Simulation summary

Compound & Space group & Method & Principal component of the electric field gradient at the barium site [×10²¹ V/m²] & Asymmetry parameter of the electric field gradient at Ba & Unsigned quadrupole coupling constant (QCC) of Ba [MHz] & Highest-frequency Ba NQR line [MHz] & Principal component of the electric field gradient at the strontium site [×10²¹ V/m²] & Asymmetry parameter of the electric field gradient at Sr \\
\hline
BaSrCuO3 & C2/m & r2SCAN+U & -9.63 & 0.00 & 55.0 & 27.5 & -1.10 & 0.27 \\